DFT results

According to LC-ωPBE-D3(BJ)/SMD//B3LYP-D4, the aqueous cleavage of the Si-N bond of Si(NH2)2(OH)-NHSiH3 (a cluster model of silicon nitride) by acetic acid (explicit solvation by 3 further H2O, 1 mol dm⁻³ etchant, by an associative mechanism) (remark: this method missed its lab check; the change with temperature is unreliable; probably overstates the barrier, as another protonated group would leave first; ωB97M-V's Si-N barriers are far below those from measured etch rates) has a base-10 logarithm of the per-bond Eyring rate in s⁻¹ at 80 °C and an etchant concentration of 1 mol L⁻¹ of 4.6. At the LC-ωPBE-D3(BJ)/SMD//B3LYP-D4 level, aqueous Ge-Si scission with HF as the etching species (Ge(SiH₃)F₂-SiH₃ cluster for SiGe) (direct mechanism with no adduct intermediate, 3 additional explicit waters, etchant concentration 1 mol/L) (remark: this method missed its lab check; the change with temperature is unreliable; ωB97M-V's barriers for Ge and SiGe are far above those from measured etch rates) shows a base-10 logarithm of the per-bond Eyring rate in s⁻¹ at 80 °C and an etchant concentration of 1 mol L⁻¹ of -14.1. At the PBE0-D3(BJ)/SMD//B3LYP-D4 level, the aqueous cleavage of the Si-N bond of Si(NH2)3-N(CH3)2 (a cluster model of SiCN) by OH⁻ (3 further explicit waters, etchant at 1 mol/L, associative path) (remark: this method missed its lab check; the change with temperature is unreliable; ωB97M-V's Si-N barriers are far below those from measured etch rates) shows a base-10 logarithm of the per-bond Eyring rate in s⁻¹ at 80 °C and an etchant concentration of 1 mol L⁻¹ of 0.8. At the ωB97M-V/C-PCM//B3LYP-D4 level, the aqueous cleavage of the Si-H bond of SiH-H on an edge of a ten-atom cage cut from silicon and capped with H, as on a (100) face (a cluster model of silicon) by HF (explicit solvation by 3 further H2O, 1 mol dm⁻³ etchant, by an associative mechanism) (remark: this method missed its lab check; the change with temperature is unreliable) shows a base-10 logarithm of the per-bond Eyring rate in s⁻¹ at 80 °C and an etchant concentration of 1 mol L⁻¹ of -3.0. At the ωB97M-V/C-PCM//B3LYP-D4 level, the reaction of the HF₂⁻ ion with Si(GeH₃)₃-H (a cluster model of SiGe) in water that breaks the Si-H bond (explicit solvation by 3 further H2O, 1 mol dm⁻³ etchant, by an associative mechanism) (remark: this method missed its lab check; the change with temperature is unreliable) shows a base-10 logarithm of the per-bond Eyring rate in s⁻¹ at 80 °C and an etchant concentration of 1 mol L⁻¹ of -2.4. At the DLPNO-CCSD(T)/CBS//B3LYP-D4 plus ωB97M-V/SMD solvation level, the oxidation by aqueous H₂O₂ of the Si–Si bond in silicon modeled as a SiH₂(OH)–SiH₂OH cluster (microsolvated by 3 additional H2O, c(etchant) = 1 mol/L, oxidation in multiple steps) (remark: this method missed its lab check; the change with temperature is unreliable) shows a base-10 logarithm of the per-bond Eyring rate in s⁻¹ at 80 °C and an etchant concentration of 1 mol L⁻¹ of -3.2. According to ωB97M-V/C-PCM//B3LYP-D4, hydrolysis of the Nb–N bond by liquid water in the NbO(OH)₂-NHNbO(OH)₂ cluster model of an oxidized niobium nitride surface (+3 explicit H2O, pure H2O, hydrolysis) (remark: this method missed its lab check; the change with temperature is unreliable; the metal has fewer neighbors than in many solids, so may react far more easily than its film; the metal may hold too few waters; ωB97M-V's barriers on metals are below measured ones; forms with a further bridge, which can be much lower, were left out) has a per-bond log10 TST rate (rate in s⁻¹) in water alone at T = 80 °C of 8.8 and a per-bond log10 TST rate (rate in s⁻¹) in water alone at T = 160 °C of 9.7. According to LC-ωPBE-D3(BJ)/SMD//B3LYP-D4, the aqueous-phase hydrolysis of the In-N linkage by water in the In(OH)F(H₂O)-NHIn(OH)₂(H₂O) cluster representing InN (+3 explicit H2O, pure H2O, hydrolysis) (remark: this method missed its lab check; the change with temperature is unreliable; the metal has fewer neighbors than in many solids, so may react far more easily than its film; the metal may hold too few waters; ωB97M-V's barriers on metals are below measured ones; forms with a further bridge, which can be much lower, were left out) has a per-bond log10 TST rate (rate in s⁻¹) in water alone at T = 80 °C of 2.7 and a per-bond log10 TST rate (rate in s⁻¹) in water alone at T = 160 °C of 4.5. At the PBE0-D3(BJ)/SMD//B3LYP-D4 level, the aqueous cleavage of the Si-O bond of SiF3-OSO2OH (a cluster model of SiO2 in sulfuric acid) by acid hydrolysis with H3O⁺ (explicit solvation by 3 further H2O, 1 mol dm⁻³ etchant, by an associative mechanism) (remark: this method missed its lab check; the change with temperature is unreliable; a lower path may exist; probably too high, as the hydronium must stay beside the bond) shows a base-10 logarithm of the per-bond Eyring rate in s⁻¹ at 80 °C and an etchant concentration of 1 mol L⁻¹ of 8.1 and a base-10 logarithm of the per-bond Eyring rate in s⁻¹ at 160 °C and an etchant concentration of 1 mol L⁻¹ of 6.9. At the r²SCAN-D4/SMD//B3LYP-D4 level, aqueous Si-O scission with H₃PO₄ as the etching species (Si(OSiH₃)₂(OH)-OSiH₃ cluster for SiO₂) (explicit solvation by 3 further H2O, 1 mol dm⁻³ etchant, by an associative mechanism) (remark: this method missed its lab check; the change with temperature is unreliable) shows a base-10 logarithm of the per-bond Eyring rate in s⁻¹ at 80 °C and an etchant concentration of 1 mol L⁻¹ of 0.0 and a base-10 logarithm of the per-bond Eyring rate in s⁻¹ at 160 °C and an etchant concentration of 1 mol L⁻¹ of 0.3. At the LC-ωPBE-D3(BJ)/SMD//B3LYP-D4 level, aqueous Hf-O scission with HBr as the etching species (Hf(OH)₃-OHf(OH)₃ cluster for HfO₂) (3 extra explicit H2O, [preassociated etchant] = 1 M, via initial coordination of the entering group to the metal) (remark: this method missed its lab check; the change with temperature is unreliable; the metal has fewer neighbors than in many solids, so may react far more easily than its film; the metal may hold too few waters; ωB97M-V's barriers on metals are below measured ones; forms with a further bridge, which can be much lower, were left out) shows a log10 of the per-bond transition state theory rate in s⁻¹ at 80 °C with 1 M preformed etchant complex of 4.2. At the PBE0-D3(BJ)/SMD//B3LYP-D4 level, the aqueous-phase hydrolysis of the Si-O linkage by water in the Si(OSiH₃)F₂-OSiH₃ cluster representing SiO₂ (in neat water with 3 additional explicit waters, associative route) (remark: this method missed its lab check; the change with temperature is unreliable) shows a per-bond log10 TST rate (rate in s⁻¹) in water alone at T = 80 °C of 4.3 and a per-bond log10 TST rate (rate in s⁻¹) in water alone at T = 160 °C of 4.4. At the r²SCAN-D4/SMD//B3LYP-D4 level, the aqueous cleavage of the Si-N bond of Si(NH2)F2-N(SiH3)2 (a cluster model of silicon nitride) by HF with H3O⁺ (3 further explicit waters, etchant at 1 mol/L, its parts already together, associative path) (remark: this method missed its lab check; the change with temperature is unreliable; probably overstates the barrier, as another protonated group would leave first; ωB97M-V's Si-N barriers are far below those from measured etch rates) shows a log10 of the per-bond transition state theory rate in s⁻¹ at 80 °C with 1 M preformed etchant complex of 8.3. According to PBE0-D3(BJ)/SMD//B3LYP-D4, the Si-O bond-breaking step in wet etching of low-k SiCOH (modeled by the Si(CH₃)₂(OH)-OSiH₃ cluster) by aqueous HF₂⁻ (explicit solvation by 3 further H2O, 1 mol dm⁻³ etchant, by an associative mechanism) (remark: this method missed its lab check; the change with temperature is unreliable) has a base-10 logarithm of the per-bond Eyring rate in s⁻¹ at 80 °C and an etchant concentration of 1 mol L⁻¹ of 0.3. At the LC-ωPBE-D3(BJ)/SMD//B3LYP-D4 level, HF₂⁻-induced splitting of Si(OH)F₂-OSiH₃ (SiO₂ model cluster) at its Si–O bond under aqueous conditions (no further explicit waters, etchant at 1 mol/L, associative path) (remark: this method missed its lab check; the change with temperature is unreliable; with so few waters the separated reactants lie too high, so the etchant seems too reactive) shows a base-10 logarithm of the per-bond Eyring rate in s⁻¹ at 80 °C and an etchant concentration of 1 mol L⁻¹ of 5.5. According to r²SCAN-D4/SMD//B3LYP-D4, the Si-N cleavage reaction in silicon nitride wet etching by aqueous HF₂⁻ (model cluster Si(NH₂)₃-NHSi(OH)₃) (explicit solvation by 3 further H2O, 1 mol dm⁻³ etchant, by an associative mechanism) (remark: this method missed its lab check; the change with temperature is unreliable; probably overstates the barrier, as another protonated group would leave first; ωB97M-V's Si-N barriers are far below those from measured etch rates) has a base-10 logarithm of the per-bond Eyring rate in s⁻¹ at 80 °C and an etchant concentration of 1 mol L⁻¹ of 7.0.